Simulation summary

Task: estimate the PET-OMat-S (machine-learned potential) result for Hf4Co7Ge6 in Im-3m, cubic (-1.5% biaxial strain in the (110) plane).
Answer: volume 13.9 Å³/atom

Task: estimate the LDA result for AuInSn in Cm, monoclinic (+3% biaxial strain in the (001) plane).
Answer: volume 23.8 Å³/atom

Task: estimate the r²SCAN result for Ta2MoLi in Fm-3m, cubic.
Answer: volume 16.2 Å³/atom

Task: estimate the PET-OMat-S (machine-learned potential) result for MnFePt6 in P4/mmm, tetragonal.
Answer: volume 15.0 Å³/atom